{"formula": "pristine (001) facet of m-HfO2", "case": "Mo atom (bonded to 6 F, and to O of the surface) of intact adsorbed MoF6, adsorbed at an areal density of 0.95/nm²", "xc": "PBEsol ΔSCF on r2SCAN+rVV10 geometries", "remark": "its lab check passed, but had no case like this; the surface is metastable, as it has a lower form; partly dissociated, with a bond stretched by over 18%; its calibration, in a metal, may not carry over; at best metastable, as a reacted form is lower; a bond of the surface opens; less sure, as electrons probably drifted into a level that the hole pulls down; functionals disagree widely; less sure for a transition metal in a compound", "binding energy E_b of the molybdenum 3d5/2 level with respect to the vacuum level of the surface without adsorbates (calibrated to one measured line) [eV]": 239.55}
{"formula": "clean Mo(110)", "case": "surface Mo atom (bonded to 10 Mo, and to 2 O and C of the adsorbate; 0.2 Å above the adsorbate-free surface's top heavy atom) beside the adsorbed product of the step CCTBA → CO* + C11H10Co2O5* (CCTBA dissociates at its Co-C bond), adsorbed at an areal density of 0.89/nm²", "xc": "PBEsol ΔSCF on r2SCAN+rVV10 geometries", "remark": "its lab check passed, but had no case like this; the product may have lower forms", "Mo 3d5/2 core-level binding energy relative to E_F (calibrated against one experimental peak) [eV]": 228.04, "Mo 3d5/2 binding energy shift relative to the substrate peak [eV]": 0.14}